Q: What does r2SCAN meta-GGA give for Ba2(C3O3N3)(OCN) [P-1]?
A: The highest polar longitudinal optical phonon frequency is 2267 1/cm.

Q: What does r2SCAN meta-GGA give for Sc6TeO12 [R-3]?
A: The highest polar longitudinal optical phonon frequency is 767 1/cm.

Task: estimate the r2SCAN+U+rVV10 and HSE06 result for C12H18Mn3N4O18 [P-1].
Answer: highest polar longitudinal optical phonon frequency 3581 1/cm

Q: What does r2SCAN and r2SCAN+rVV10 give for CdCs2Br4 [P2_1/c] (remark: has imaginary modes)?
A: The highest polar longitudinal optical phonon frequency is 207 1/cm.

Q: What does r2SCAN meta-GGA give for Bi2CaO4 [C2/c]?
A: The highest polar longitudinal optical phonon frequency is 661 1/cm.

Q: What does r2SCAN meta-GGA give for CaC2 [Immm]?
A: The highest polar longitudinal optical phonon frequency is 433 1/cm.

Task: estimate the r2SCAN meta-GGA result for GaBiTeO6 [P312].
Answer: highest polar longitudinal optical phonon frequency 724 1/cm

Q: What does r2SCAN meta-GGA give for La3AsO3 [C2/m]?
A: The highest polar longitudinal optical phonon frequency is 547 1/cm.